compound; symmetry; case; method; result
Cs3Rb2Br2I3; #139; uniaxial strain ε = +1.6% along [001]; PET-OMAD-S (machine-learned potential); "E_strained − E_unstrained 0.914 meV per atom; stress along the uniaxial loading direction (positive for tension) 0.351 GPa"
W3NbS7Se; P3m1; +2% biaxial strain in the (0001) plane, other dimensions held; r2SCAN+D3(BJ); "E_strained − E_unstrained 12.63 meV per atom; mean in-plane normal stress in the tension-positive convention 5.372 GPa"
BaSnRu2O6; #44; -; SevenNet-0 (machine-learned potential); ΔE_f -1.4 eV/atom
Pt3Ni4; #8; AFM stacking of FM (010) layers; DFT (PBE); "mass per unit volume 14.95 g cm⁻³; mean nearest-neighbour (NN) spacing 2.562 Å"